Sn2Rh2Mg7 [Immm, No. 71] was studied in r2SCAN meta-GGA, where its modulus of rigidity (G) equals 24.0 GPa, its Young's modulus E equals 64.0 GPa and its A_U equals 1.8.
Within r2SCAN meta-GGA, La5Ir4Sn10 [P4/mbm] is found to have a principal component of the electric field gradient at the iridium site of 8.20 ×10²¹ V/m², an EFG asymmetry parameter η at the Ir site of 0.94, an Ir quadrupolar coupling magnitude of 162 MHz and a highest pure quadrupole resonance frequency of iridium of 92.1 MHz.